DFT results

* Ti solute atom at the [001] symmetric tilt Σ5 (310) grain boundary in face-centred cubic Ir, Ir-site substitution, d = 1.8 Å from the GB plane, GB area per solute 0.94 nm²: r²SCAN (remark: this method missed its lab check) E_seg vs. substitutional solute in bulk Ir (E_seg < 0: segregation favored) 0.26 eV